ZrSnS2Se2 (Pm), sheet, 1 layer by PBE+D3(BJ) => cleavage energy 0.36 J m⁻²
Na3Cl2I (#164), ε_biaxial = +2.4%, strain plane (0001) in the ordered-cell basis by HSEsol => calculated maximum gap around the Fermi energy 4.035 eV, calculated HOMO-LUMO gap 4.035 eV